compound; system; method; quadrupolar coupling constant CQ of ¹¹⁵In [MHz]; EFG asymmetry parameter η; N↑ − N↓ in the atom's Voronoi cell [electrons]; PAW-sphere s spin population of the atom [electrons]; atomic p spin population ρp (PAW sphere) [electrons]
cubic indium sesquioxide; complex of a Ga-for-In substitution and a Mo-for-In substitution, charge +1, spin 1, on the In site with 6 O at a mean 2.18 Å and the In site with 6 O at a mean 2.19 Å, about C1 symmetry, nucleus: In with 6 O at 2.11 to 2.28 Å, 3.38 Å from the atom with the most spin; HSE06; -93.6; 0.82; 0.006; 0.005; 0.002